An ordered alloy with Sc substituting for 1 of 8 Al atoms in aluminum nitride (P63mc) (hexagonal wurtzite, P3m1-symmetric Al7ScN8 cell with no net charge, stretched along [0001], free of lateral and shear stress) was studied in r2SCAN, where its shortest Al–N bond length at peak stress among bonds present in the unstrained crystal equals 1.89 Å, its largest separation of initially neighbouring aluminum and nitrogen atoms at the highest stress reached equals 2.38 Å, its shortest Sc–N bond length at peak stress among bonds present in the unstrained crystal equals 2.06 Å and its largest separation of initially neighbouring scandium and nitrogen atoms at the highest stress reached equals 2.28 Å.

gaseous Al(Me-amd) (name: (N,N'-dimethylacetamidinato)aluminium) was studied in ωB97X-D3(BJ), where its shortest Al–N bond length (central atom to ligand) equals 2.018 Å, its longest center-to-ligand Al–N distance equals 2.025 Å and its nitrogen–aluminum–nitrogen angle equals 65 °.